Computed values

Compound	Space group	Functional	Elastic modulus C33 [GPa]	Elastic modulus C44 [GPa]	ν (Hill average)
lanthanum platinum silver silicide La2Pt3AgSi4	P-4m2	vdW-DF-cx	218.8	79.41	0.301